Computed values

Crystal, Space group, System, Method, Remark, Result
NaAgCrO4, I-4, -, PBEsol+DMFT, -, largest paramagnetic-state d-shell local moment at long times 0.000 μB; max. instantaneous d moment 1.686 μB
Mo3Co2Cu3, R32, -, DFT-PBEsol, -, compression modulus 214 GPa
VWS3Se, P3m1, at 6 GPa, HISS, -, magnetic moment 0.17 μB/atom
Mn3Pt12Cu, P4/mmm, -, DFT-r2SCAN, -, average volume per atom 14.8 Å³/atom
SnSi4, I-4m2, on the lattice of GeSi4, DFT (LDA), -, density of electronic states g(E) within roughly 0.2 eV on either side of the Fermi level 0.030 states/eV per atom
BaMgZn2, R3m, -, vdW-DF-cx, -, formation enthalpy -0.11 eV atom⁻¹
FeC4O4, Ibam, on the lattice of RuC4O4, DFT (LDA), -, directionally averaged hole effective mass (harmonic mean) 2.744 m_e
Mg3Cd2Zn3O8, Cm, -, WC, doubtful: it includes the strain energy of another functional's geometry, formation enthalpy -1.77 eV atom⁻¹
PtPd2Mg, P4/mmm, -, PET-MAD-S 1.6 (machine-learned potential), -, VRH shear modulus G 48.72 GPa; E_Hill 130.7 GPa; maximum phonon frequency at Γ (simulation cell) 267.4 cm⁻¹; Voigt-Reuss-Hill Poisson ratio ν_VRH 0.342; longitudinal sound velocity vl (polycrystalline) 4.138 km s⁻¹; polycrystalline shear wave velocity 2.030 km s⁻¹
ordered Sn0.5Si0.5O2, P321, -, vdW-DF, doubtful: it includes the strain energy of another functional's geometry, total-energy difference E − E(ordered P63) -10.66 meV atom⁻¹
Hg3STe2, Imm2, -, DFT-PBEsol, -, formation enthalpy -0.14 eV atom⁻¹
Ca4FeNi2C5, C2/m, "+3% biaxial strain in the (001) plane, other dimensions held", DFT-HSE06, not the ground state, magnetic moment 0.25 μB/atom